{"compound": "C18H13AuFP", "space_group": "P-1", "method": "r2SCAN+rVV10", "electrons per atom (filled shells, H 1s)": 0.7, "band centre from the valence band top (filled shells, H 1s) [eV]": -5.98, "electrons per atom (filled shells, F 2p)": 5.3, "band centre from the valence band top (filled shells, F 2p) [eV]": -5.82}
{"compound": "Cu2Ni6V", "space_group": "P-62m", "method": "DFT (r2SCAN)", "electrons per atom (filled shells, V 3d)": 4.0, "band centre from the Fermi level (filled shells, V 3d) [eV]": -2.73, "electrons per atom (filled shells, Ni 3d)": 8.9, "band centre from the Fermi level (filled shells, Ni 3d) [eV]": -1.89, "electrons per atom (filled shells, Cu 3d)": 9.7, "band centre from the Fermi level (filled shells, Cu 3d) [eV]": -2.96}
{"compound": "Rb4Np3O10", "space_group": "I4/mmm", "method": "r2SCAN+U", "electrons per atom (filled shells, O 2p)": 4.7, "band centre from the Fermi level (filled shells, O 2p) [eV]": -3.66}
{"compound": "Al4Ba2Ga3Pd", "space_group": "P-4m2", "method": "DFT (r2SCAN)", "electrons per atom (filled shells, Ga 4p)": 2.6, "band centre from the Fermi level (filled shells, Ga 4p) [eV]": -2.74, "electrons per atom (filled shells, Al 3p)": 2.2, "band centre from the Fermi level (filled shells, Al 3p) [eV]": -3.12}
{"compound": "C3Ga3Ti2V4", "space_group": "C2/c", "method": "DFT (r2SCAN)", "electrons per atom (filled shells, Ga 4p)": 2.3, "band centre from the Fermi level (filled shells, Ga 4p) [eV]": -3.34, "electrons per atom (filled shells, C 2p)": 3.3, "band centre from the Fermi level (filled shells, C 2p) [eV]": -4.36}
{"compound": "C2LaRh", "space_group": "Cc", "method": "DFT (r2SCAN)", "electrons per atom (filled shells, C 2p)": 3.1, "band centre from the Fermi level (filled shells, C 2p) [eV]": -5.07}
{"compound": "Dy2Ni2Sn", "space_group": "P4/mbm", "method": "DFT (r2SCAN)", "electrons per atom (filled shells, Dy 5d)": 2.3, "band centre from the Fermi level (filled shells, Dy 5d) [eV]": -2.40, "electrons per atom (filled shells, Ni 3d)": 8.9, "band centre from the Fermi level (filled shells, Ni 3d) [eV]": -1.78, "electrons per atom (filled shells, Sn 5s)": 1.3, "band centre from the Fermi level (filled shells, Sn 5s) [eV]": -7.85}
{"compound": "RbVOF4", "space_group": "P21/c", "method": "DFT (r2SCAN)", "electrons per atom (filled shells, F 2p)": 5.5, "band centre from the valence band top (filled shells, F 2p) [eV]": -1.79}
{"compound": "CaO6PtRh", "space_group": "P-31c", "method": "DFT (r2SCAN)", "electrons per atom (filled shells, Pt 5d)": 7.3, "band centre from the Fermi level (filled shells, Pt 5d) [eV]": -4.58, "electrons per atom (filled shells, Rh 4d)": 6.7, "band centre from the Fermi level (filled shells, Rh 4d) [eV]": -4.32, "electrons per atom (filled shells, O 2p)": 4.8, "band centre from the Fermi level (filled shells, O 2p) [eV]": -3.52}
{"compound": "Hf5MgRu6", "space_group": "Immm", "method": "DFT (r2SCAN)", "electrons per atom (filled shells, Hf 5d)": 2.9, "band centre from the Fermi level (filled shells, Hf 5d) [eV]": -2.55, "electrons per atom (filled shells, Ru 4d)": 7.5, "band centre from the Fermi level (filled shells, Ru 4d) [eV]": -2.19}
{"compound": "F4GaV", "space_group": "C2/c", "method": "r2SCAN+U", "electrons per atom (filled shells, F 2p)": 5.6, "band centre from the valence band top (filled shells, F 2p) [eV]": -5.02}
{"compound": "Ag2Ge4Y3", "space_group": "C2/m", "method": "DFT (r2SCAN)", "electrons per atom (filled shells, Ge 4p)": 3.1, "band centre from the Fermi level (filled shells, Ge 4p) [eV]": -3.16}
{"compound": "Br6CdCs2Cu", "space_group": "I4/mmm", "method": "r2SCAN+U+rVV10", "electrons per atom (filled shells, Br 4p)": 5.6, "band centre from the valence band top (filled shells, Br 4p) [eV]": -1.59}
{"compound": "schreibersite (Fe2NiP)", "method": "DFT (r2SCAN)", "electrons per atom (filled shells, Fe 3d)": 6.8, "band centre from the Fermi level (filled shells, Fe 3d) [eV]": -2.77, "electrons per atom (filled shells, Ni 3d)": 8.9, "band centre from the Fermi level (filled shells, Ni 3d) [eV]": -2.55, "electrons per atom (filled shells, P 3p)": 3.9, "band centre from the Fermi level (filled shells, P 3p) [eV]": -5.87}
{"compound": "AgS4SbSc", "space_group": "Imma", "method": "DFT (r2SCAN)", "electrons per atom (filled shells, S 3p)": 4.7, "band centre from the Fermi level (filled shells, S 3p) [eV]": -3.04}
{"compound": "HfIn3Pd12", "space_group": "P4/mmm", "method": "DFT (r2SCAN)", "electrons per atom (filled shells, In 5p)": 1.9, "band centre from the Fermi level (filled shells, In 5p) [eV]": -3.60}
{"compound": "Ga3NiTi12", "space_group": "Pmmm", "method": "DFT (r2SCAN)", "electrons per atom (filled shells, Ga 4p)": 2.8, "band centre from the Fermi level (filled shells, Ga 4p) [eV]": -2.51}
{"compound": "In2NiY5", "space_group": "Pbam", "method": "DFT (r2SCAN)", "electrons per atom (filled shells, Y 4d)": 2.0, "band centre from the Fermi level (filled shells, Y 4d) [eV]": -1.48, "electrons per atom (filled shells, Ni 3d)": 8.8, "band centre from the Fermi level (filled shells, Ni 3d) [eV]": -2.01, "electrons per atom (filled shells, In 5s)": 1.2, "band centre from the Fermi level (filled shells, In 5s) [eV]": -5.65}
{"compound": "perovskite RbMnF3", "space_group": "Pm-3m", "method": "r2SCAN+U", "electrons per atom (filled shells, Rb 4p)": 6.0, "band centre from the valence band top (filled shells, Rb 4p) [eV]": -9.34, "electrons per atom (filled shells, Mn 3d)": 5.2, "band centre from the valence band top (filled shells, Mn 3d) [eV]": -1.52, "electrons per atom (filled shells, F 2p)": 5.8, "band centre from the valence band top (filled shells, F 2p) [eV]": -3.86}
{"compound": "C11H12CuMoN2O9P2", "space_group": "P-1", "method": "r2SCAN+rVV10", "electrons per atom (filled shells, O 2p)": 4.9, "band centre from the valence band top (filled shells, O 2p) [eV]": -3.44}
{"compound": "Ba2PaSb3", "space_group": "C2/m", "method": "r2SCAN+rVV10", "electrons per atom (filled shells, Ba 5p)": 6.0, "band centre from the valence band top (filled shells, Ba 5p) [eV]": -13.01, "electrons per atom (filled shells, Pa 6d)": 2.9, "electrons per atom (filled shells, Pa 5f)": 1.6, "band centre from the valence band top (filled shells, Pa 5f) [eV]": -0.44, "electrons per atom (filled shells, Sb 5s)": 1.6}
{"compound": "AsCaNi", "space_group": "I4_1md", "method": "DFT (r2SCAN)", "electrons per atom (filled shells, Ni 3d)": 9.0, "band centre from the Fermi level (filled shells, Ni 3d) [eV]": -1.64, "electrons per atom (filled shells, As 4s)": 1.7, "band centre from the Fermi level (filled shells, As 4s) [eV]": -11.27, "electrons per atom (filled shells, As 4p)": 4.4, "band centre from the Fermi level (filled shells, As 4p) [eV]": -3.28}
{"compound": "Sc2ZrRh4Zn", "space_group": "R-3m", "method": "DFT (r2SCAN)", "electrons per atom (filled shells, Sc 3d)": 1.8, "band centre from the Fermi level (filled shells, Sc 3d) [eV]": -2.84, "electrons per atom (filled shells, Zr 4d)": 2.9, "band centre from the Fermi level (filled shells, Zr 4d) [eV]": -3.36, "electrons per atom (filled shells, Rh 4d)": 8.4, "band centre from the Fermi level (filled shells, Rh 4d) [eV]": -3.01}
{"compound": "Fe4NbW", "space_group": "P-3m1", "method": "DFT (r2SCAN)", "electrons per atom (filled shells, Nb 4d)": 4.4, "band centre from the Fermi level (filled shells, Nb 4d) [eV]": -2.42, "electrons per atom (filled shells, W 5d)": 5.1, "band centre from the Fermi level (filled shells, W 5d) [eV]": -2.52, "electrons per atom (filled shells, Fe 3d)": 6.7, "band centre from the Fermi level (filled shells, Fe 3d) [eV]": -2.76}